Computed values

r²SCAN gives Ni3Zr7 (space group P63mc) (remark: the crystal is unstable) a negative of the reaction energy for H2 uptake of 2.01 eV per molecule.